DFT-r2SCAN predicts that a substitutional As impurity at the Mg site (As(Mg)) in normal spinel Al₂MgO₄ has a nearest-neighbour As–O distance, charge state +3 of 1.71 Å, an As dopant offset from the lattice site at q = +3 of 0.01 Å, a nearest-neighbour As–O distance, charge state -1 of 2.02 Å and an As dopant offset from the lattice site at q = -1 of 0.57 Å.

DFT-HSE06 gives a substitutional As impurity at the O site (As(O)) in alpha-quartz GeO₂ a nearest-neighbour As–O distance, charge state +1 of 1.81 Å, an As dopant offset from the lattice site at q = +1 of 1.05 Å, a nearest-neighbour As–Ge distance, charge state 0 of 2.31 Å, an As dopant offset from the lattice site at q = 0 of 0.85 Å, a nearest-neighbour As–Ge distance, charge state -1 of 2.28 Å and an As dopant offset from the lattice site at q = -1 of 0.94 Å.

DFT-r2SCAN predicts that a substitutional As impurity at the Ta site (As(Ta)) in B-O₅Ta₂ has a nearest-neighbour As–O distance, charge state +2 of 1.73 Å, an As dopant offset from the lattice site at q = +2 of 0.18 Å, a nearest-neighbour As–O distance, charge state +1 of 1.76 Å, an As dopant offset from the lattice site at q = +1 of 0.23 Å, a nearest-neighbour As–O distance, charge state 0 of 1.77 Å and an As dopant offset from the lattice site at q = 0 of 0.13 Å.

DD-RSH-CAM gives a substitutional As impurity at the Ti site (As(Ti)) in anatase (O₂Ti) (remark: this charge state isn't settled) a nearest-neighbour As–O distance, charge state +1 of 1.81 Å, an As dopant offset from the lattice site at q = +1 of 0.00 Å, a nearest-neighbour As–O distance, charge state -1 of 2.04 Å and an As dopant offset from the lattice site at q = -1 of 0.00 Å.

DFT-r2SCAN predicts that a substitutional As impurity at the F site (As(F)) in rhombohedral FOY [R3̄m, rhombohedral] has a nearest-neighbour As–O distance, charge state 0 of 1.96 Å, an As dopant offset from the lattice site at q = 0 of 0.76 Å, a nearest-neighbour As–Y distance, charge state -1 of 2.60 Å, an As dopant offset from the lattice site at q = -1 of 0.16 Å, a nearest-neighbour As–Y distance, charge state -2 of 2.54 Å and an As dopant offset from the lattice site at q = -2 of 0.23 Å.

DFT-HSE06 gives As on O's site in HfZrO4 [Cmmm] (on the 4g site with 1 Hf + 2 Zr neighbours at a mean 2.10 Å) a nearest-neighbour As–O distance, charge state +5 of 1.72 Å, an As dopant offset from the lattice site at q = +5 of 1.64 Å, a nearest-neighbour As–O distance, charge state +3 of 1.81 Å, an As dopant offset from the lattice site at q = +3 of 1.57 Å, a nearest-neighbour As–Hf distance, charge state -1 of 2.47 Å and an As dopant offset from the lattice site at q = -1 of 0.81 Å.